DFT results

TiNiAl5 in P4/mmm, no. 123, He_i | DFT-r2SCAN | change in total magnetization of the cell upon insertion of one He atom 0.00 μ_B